Calculated properties

According to PBE, Zn3SSe2 [#36] (-3% isotropic strain within the (100) plane) has a hole mass (harmonic mean over directions) of 0.360 m_e.